AlZn3Au4Ba2 [P-4m2] was studied in r2SCAN, where its g(E_F) equals 0.44 per eV per atom.
Within r2SCAN, MoV5 [Cmmm] is found to have a g(E_F) of 1.34 per eV per atom.
Hf2ScSr3As6 [C2/m] was studied in r²SCAN+rVV10, where its g(E_F) equals 0.22 per eV per atom.
Within r2SCAN, SnGa3Sc4 [Pmm2] is found to have a g(E_F) of 0.79 per eV per atom.
Within r2SCAN, Dy3Ni7B2 [P63/mmc] is found to have a g(E_F) of 0.47 per eV per atom.
Within r2SCAN, Zn3Zr2Ca [P4/mmm] is found to have a g(E_F) of 0.34 per eV per atom.
Within r2SCAN, ZnPt9Fe2 [P4/mmm] is found to have a g(E_F) of 0.76 per eV per atom.
IrLa4Te3 [P2/c] was studied in r²SCAN+rVV10, where its g(E_F) equals 0.55 per eV per atom.
Co2RbSe3 [Cmcm] was studied in r2SCAN, where its g(E_F) equals 0.18 per eV per atom.
Within r2SCAN, PdRuY2 [Fm-3m] is found to have a g(E_F) of 0.40 per eV per atom.
Within r2SCAN, Ni8ScP2 [C2/m] is found to have a g(E_F) of 0.65 per eV per atom.
Within r2SCAN, Sc2PtCuAl4 [Amm2] is found to have a g(E_F) of 0.28 per eV per atom.
Within r2SCAN, In3Ti4Y2C3 [C2/c] is found to have a g(E_F) of 0.37 per eV per atom.
Sn2Al2Y3 [Immm] was studied in r2SCAN, where its g(E_F) equals 0.59 per eV per atom.
Au5In2Sb2 [P-1] was studied in r2SCAN, where its g(E_F) equals 0.36 per eV per atom.
Mn4Na3Te6 [C2/m] was studied in r²SCAN+rVV10, where its g(E_F) equals 0.28 per eV per atom.